[r²SCAN] TcF₄ [Fdd2, no. 43]: theoretical density = 4.33 g/cm3, energy above the convex hull of competing phases = -153 meV atom⁻¹, E_coh per atom = 4.33 eV/atom